Simulation summary

1. AlBi2FeO6 (space group No. 146): PW91 magnetization M 0.50 μB per atom